First-principles data

B2 MnRh, +2.4% biaxial strain in the (110) plane by AM05 → mean density of states in a window of roughly ±0.2 eV centred on EF 0.843 states/eV per atom, mean magnitude of the group velocity on the Fermi surface 3.726 10⁵ m/s, spin polarization around the Fermi energy 77.47 %, largest local spin magnetic moment μ_spin 3.416 Bohr magnetons, energy relative to the unstrained structure 16.80 meV/atom, average in-plane stress (σxx + σyy)/2 (tensile > 0) 8.002 GPa [experimental value: unstrained MnRh (tetragonal CuAu (L1_0) type, P4/mmm): ordered moment 2.3 μB (for Mn, 77 K, neutron diffraction)]